Computed values

r2SCAN on HSE06 geometries predicts that Ga on Si's site next to Ga on Si's site in 4H-SiC [P63mc] (4H polytype, charge -1, spin 1/2, on the hexagonal site of Si and the hexagonal site of Si, about Cs symmetry, nucleus: Si with 4 C at 1.85 to 1.90 Å, 3.56 Å from the atom with the most spin, mean of 2 alike) (remark: the isotropic part lacks core polarization) has an isotropic ²⁹Si hyperfine coupling a of 8.68 MHz and an axial ²⁹Si hyperfine coupling b (A∥ = a + 2b) of -0.25 MHz.

DD-PBE0 on HSE06 geometries gives a substitutional gold atom paired with a substitutional tellurium atom in diamond cubic silicon [Fd3̄m] (charge 0, spin 1/2, about Cs symmetry, nucleus: Si with 3 Si at 2.32 Å and 1 Au at 2.35 Å, 2.35 Å from the atom with the most spin) (remark: rough, as it's sensitive to the k-mesh; the isotropic part lacks core polarization) an isotropic ²⁹Si hyperfine coupling a of 16.8 MHz and an axial ²⁹Si hyperfine coupling b (A∥ = a + 2b) of 0.57 MHz.